When Mn substituting for Ir in La2IrPd (Fm-3m) (1 in 8) is calculated with PBEsol, the density of states N(E) averaged over approximately EF ± 0.4 eV is 0.714 states/eV per atom, the spin polarization near the Fermi level is -10.88 %, the M_tot per cell is 3.246 μ_B and the largest atomic spin magnetic moment is 3.816 μ_B.

When a neutral Nb-site vacancy in Mo5W5Nb2 (#12) (36-atom cell) is calculated with MS-PBEl, the density of states N(E) averaged over approximately EF ± 0.4 eV is 0.545 states/eV per atom.

We ran r2SCAN-L on ZrSn3S7Te (P3m1) and found that its density of states N(E) averaged over approximately EF ± 0.4 eV is 0.190 states/eV per atom.

We ran r2SCAN+SOC on a neutral Si-site vacancy (site 1 of 3) in GaRh3La2Si4 (#115) (30-atom cell) and found that its density of states N(E) averaged over approximately EF ± 0.4 eV is 0.520 states/eV per atom.

When a neutral N-site vacancy (next to 5 Hf and 1 Zr) in ZrHf3N2 (#12) (36-atom cell) is calculated with rev-vdW-DF2, the density of states N(E) averaged over approximately EF ± 0.4 eV is 0.669 states/eV per atom.

When a Fe-for-Ni substitution (next to 3 Ge and 3 Si) in Ni4Pt4Ge5Si3 (#8) (1 in 8) is calculated with PBEsol, the density of states N(E) averaged over approximately EF ± 0.4 eV is 0.314 states/eV per atom.

When Ga4Ti2Dy (#139) is calculated with PBEsol, the density of states N(E) averaged over approximately EF ± 0.4 eV is 1.451 states/eV per atom, the spin polarization near the Fermi level is -43.24 % and the largest atomic spin magnetic moment is 4.748 μ_B.

When Au substituting for Pt in Ti6PtSn (Pm-3) (1 in 4) is calculated with BEEF-vdW, the density of states N(E) averaged over approximately EF ± 0.4 eV is 1.215 states/eV per atom.

We ran HSE06 on a neutral Nb-site vacancy (next to 4 Nb and 4 Ru) in RuNb3 (#123) (32-atom cell) and found that its density of states N(E) averaged over approximately EF ± 0.4 eV is 0.584 states/eV per atom.

We ran r2SCAN+rVV10 on Y2Pd4GaGe3 (C222) and found that its density of states N(E) averaged over approximately EF ± 0.4 eV is 0.464 states/eV per atom.

When a Te-for-Cd substitution in NaCl-type cadmium selenide (1 in 16) is calculated with PBEsol, the density of states N(E) averaged over approximately EF ± 0.4 eV is 0.147 states/eV per atom.

When a Ca-for-vanadium substitution in A15 PdV3 (1 in 24) is calculated with r2SCAN+SOC, the density of states N(E) averaged over approximately EF ± 0.4 eV is 1.164 states/eV per atom.